Simulation summary

Tl₃Sc₅O₁₂ (R-3) by DFT (r2SCAN) → net magnetic moment 0.00 μB per atom
CsTiTaO₅ (Pnma) by DFT (r2SCAN) → net magnetic moment 0.00 μB per atom